La3Sc [Imm2], (100) surface, 5.4 Å film; PBEsol; E_surf 0.95 J/m^2
WC-type NbN (11-20), 5.9 Å slab; PBE (remark: doubtful: it includes the strain energy of another functional's geometry); E_surf 2.84 J/m^2
Sn4C3Ge (11-20) [R3m], 5.7 Å slab; r²SCAN (remark: doubtful: it includes the strain energy of another functional's geometry); E_surf 0.53 J/m^2
VMoN2 [P63/mmc], (11-20) surface, 4.2 Å film; r²SCAN; E_surf 2.83 J/m^2
FeNiB [Fmmm], (110) surface, 5.3 Å film; r²SCAN (remark: doubtful: it includes the strain energy of another functional's geometry); E_surf 2.38 J/m^2
NbMo2 (0001) [P-3m1], 11.2 Å slab; PBE; E_surf 3.06 J/m^2
CoCu (11-20) [P-6m2], 7.4 Å slab; PBEsol; E_surf 2.34 J/m^2
PdInSn (11-20) [P3m1], 3.4 Å slab; MACE-MPA-0 (machine-learned potential); E_surf 0.56 J/m^2
MgGeP2 [Pna21], (010) surface, 8.2 Å film; PET-MAD-S 1.6 (machine-learned potential); E_surf 0.70 J/m^2
Fe6Co5Ni (010) [Cmmm], 5.9 Å slab; PBEsol; E_surf 2.67 J/m^2
breithauptite (NiSb), (10-10) face, 13.8 Å slab; PET-OMat-S (machine-learned potential); E_surf 0.89 J/m^2
HgCdSTe (11-20) [R3m], 6.7 Å slab; PBE; E_surf 0.17 J/m^2
Ga2InP2As (010) [Imm2], 12.0 Å slab; LDA (remark: doubtful: it includes the strain energy of another functional's geometry); E_surf 0.94 J/m^2
Nb2W5 (001) [C2/m], 15.7 Å slab; PBEsol; E_surf 3.71 J/m^2
NbRuSb half-Heusler (110), 4.4 Å slab; revPBE (remark: doubtful: it includes the strain energy of another functional's geometry); E_surf 1.60 J/m^2
AlBN2 (010) [Cm], 5.4 Å slab; PBEsol (remark: doubtful: it includes the strain energy of another functional's geometry); E_surf 1.84 J/m^2
perovskite YCrO3 (100), 8.4 Å slab; r²SCAN (remark: not the ground state; doubtful: it includes the strain energy of another functional's geometry); E_surf 1.74 J/m^2
Ni2In3 (0001) [P-3m1], 5.4 Å slab; PBE; E_surf 0.92 J/m^2
InGaAlAs3 (010) [Imm2], 4.2 Å slab; PET-OMat-S (machine-learned potential); E_surf 0.45 J/m^2
BaSrZnAs2 [P3m1], (11-20) surface, 4.4 Å film; PBEsol; E_surf 0.58 J/m^2
Co2PBr (11-20) [P-6m2], 4.8 Å slab; MACE-MPA-0 (machine-learned potential); E_surf 0.47 J/m^2
MnFeNi2 (100) [I-4m2], 3.5 Å slab; LDA (remark: not the ground state; doubtful: it includes the strain energy of another functional's geometry); E_surf 3.11 J/m^2
TaGeSi (0001) [P3212], 4.4 Å slab; PBEsol; E_surf 2.06 J/m^2
InGaAlP3 [Imm2], (010) surface, 7.9 Å film; MACE-MPA-0 (machine-learned potential); E_surf 0.67 J/m^2
Pt3Au (001) [C2/c], 6.9 Å slab; PET-OMAD-S (machine-learned potential); E_surf 1.49 J/m^2
MnFe3 (010) [C2/m], 7.2 Å slab; PET-OMat-S (machine-learned potential); E_surf 2.60 J/m^2
K2S (111) [Fm-3m], 12.5 Å slab; MACE-MPA-0 (machine-learned potential); E_surf 0.19 J/m^2
GaAl5N6 [P31m], (10-10) surface, 9.4 Å film; LDA (remark: doubtful: it includes the strain energy of another functional's geometry); E_surf 2.55 J/m^2
Ga4AlP5 [R3m], (11-20) surface, 3.9 Å film; r²SCAN; E_surf 0.73 J/m^2
Ga2NP (11-20) [P3m1], 7.1 Å slab; PBE; E_surf 0.30 J/m^2
Ta2VC3 [P-3m1], (10-10) surface, 8.1 Å film; revPBE (remark: doubtful: it includes the strain energy of another functional's geometry); E_surf 3.19 J/m^2
GeSi2N4 (010) [P21/m], 6.0 Å slab; PBE (remark: doubtful: it includes the strain energy of another functional's geometry); E_surf 2.31 J/m^2